Compound & Space group & System & Method & Remark & Result \\
\hline
B2 O6 Sr1 Zr1(10-14) slab & R-3, no. 148 & O termination above O and SrZrB2O2 & r2SCAN meta-GGA & - & specific surface energy 0.9 J m⁻² \\
Li2In2SiSe6 & Cc & Cr on Li's site, site 4a at 0 0.1 0 & r²SCAN+rVV10 with HSE06 band edges & - & (2+/1+) thermodynamic transition level above the valence band edge 0.25 eV; (2+/1+) thermodynamic transition level below the conduction band edge 2.21 eV; (1+/0) thermodynamic transition level above the valence band edge 1.71 eV; (1+/0) thermodynamic transition level below the conduction band edge 0.75 eV \\
Cd1 Ga1 S1 Sb1(01-18) slab & R3m, no. 160 & GaSb termination above CdS, from the bulk band edges & r²SCAN+rVV10 & - & CBM depth below vacuum 4.3 eV \\
ordered CdTe0.75Se0.25 & P-43m, no. 215 & - & r²SCAN+rVV10 & - & shortest Cd–Se bond length 2.68 Å; shortest Cd–Te bond length 2.81 Å \\
GeTe (germanium monotelluride) & R-3m, no. 166 & (0001)-oriented surface, Te termination above Ge & r²SCAN+rVV10 & - & Δz of surface Te (positive away from the slab center) 0.00 Å \\
Ge1 O8 Y4 & Pnma, no. 62 & Ce(Y), site 4c at 0.02 0.25 0.03 & r²SCAN with HSE06 band edges & - & E_ZPL (hole capture, initial charge 0) 3.43 eV; Franck-Condon shift d_FC for capture of a hole by a center of charge 0 0.94 eV; average phonon energy for hole capture in charge state 0 65 meV; lower bound on the Huang–Rhys factor S for hole capture in charge state 0 14.4; classical hole capture barrier (q = 0) 1.65 eV; luminescence peak if a centre of charge 0 captures a hole radiatively 2.49 eV \\
IrSb2 & P21/c & Ge on Sb's site, site 4e at 0.16 0.64 0.32, in the growth that favours it most & r²SCAN with HSE06 band edges & - & energy of formation for net charge 0 with the electron chemical potential at the VBM 0.51 eV; energy of formation for net charge -1 with the electron chemical potential at the VBM 0.51 eV \\
orthorhombic yttrium trifluoride & Pnma, no. 62 & Ti(i) migration, q = +2, unpaired electrons: 2 & HSE06 hybrid DFT & - & E_m along [0 1 0] 1.34 eV \\
4H-silicon carbide & P6_3mc, no. 186 & (Ga(Si) + Ga(Si)) complex & HSE06 hybrid DFT & - & (0/1-) thermodynamic transition level above the valence band edge 0.26 eV; (0/1-) thermodynamic transition level below the conduction band edge 2.88 eV; (1-/2-) thermodynamic transition level above the valence band edge 0.96 eV; (1-/2-) thermodynamic transition level below the conduction band edge 2.18 eV \\
LiNbCl6 (lithium hexachloroniobate) & R-3, no. 148 & Nb(Li) & r²SCAN+rVV10 with HSE06 band edges & further charges may be stable; The perfect crystal gains by a distortion that a defect or a carrier set off in another calculation, so it is probably unstable at 0 K, and these numbers are for the undistorted form & E_ZPL (hole capture, initial charge +3) 2.28 eV; Franck-Condon shift d_FC for capture of a hole by a center of charge +3 0.93 eV; average phonon energy for hole capture in charge state +3 36 meV; lower bound on the Huang–Rhys factor S for hole capture in charge state +3 26.1; classical hole capture barrier (q = +3) 0.49 eV; luminescence peak if a centre of charge +3 captures a hole radiatively 1.35 eV \\
X2-yttrium monosilicate & C2/c, no. 15 & Mg(Y), site 8f at 0.14 0.12 0.84, in the growth that favours it most & r²SCAN with HSE06 band edges & further charges may be stable & E_form (E_F at midgap) 0.11 eV \\
YScO3 & P63cm & Sc on Y's site, site 4b at 1/3 2/3 0.04 & r²SCAN with HSE06 band edges & - & spectral width of the emission at T = 300 K (e⁻ capture, initial q = +1) 0.59 eV \\
Ca2 O4 Pd1 & Pbam, no. 55 & Pd(Ca) & r²SCAN with HSE06 band edges & further charges may be stable & (2+/1+) thermodynamic transition level above the valence band edge 0.30 eV; (2+/1+) thermodynamic transition level below the conduction band edge 2.14 eV; (1+/0) thermodynamic transition level above the valence band edge 1.37 eV; (1+/0) thermodynamic transition level below the conduction band edge 1.07 eV \\
Cu1 Nb1 O3 & P2_1/c, no. 14 & O(i) & r²SCAN with HSE06 band edges & further charges may be stable & no. of unpaired e⁻ (charge 0) 0.00; no. of unpaired e⁻ (charge -1) 1; no. of unpaired e⁻ (charge -2) 0.00 \\
Ru0.5Co0.5Si & P2_13, no. 198 & randomly substituted solid solution & r2SCAN meta-GGA & Its Co was calculated without spin, though such an ion may have a moment. In our three tests the state with spin was the lower, so these values may be a wrong state's & average Ru–Ru nearest-neighbor distance 2.84 Å; average Ru–Co nearest-neighbor distance 2.79 Å; average Ru–Si nearest-neighbor distance 2.48 Å; average Co–Co nearest-neighbor distance 2.77 Å; average Co–Si nearest-neighbor distance 2.42 Å \\
chalcopyrite zinc tin nitride(0 0 1) slab & - & Sn (out of ZnSn) termination above 2 N and, on the other side, Zn (out of ZnSn) termination above 2 N & r2SCAN meta-GGA & - & average surface formation energy 2.57 J m⁻²; mean direction-averaged surface stress (tensile positive) 0.3 N/m \\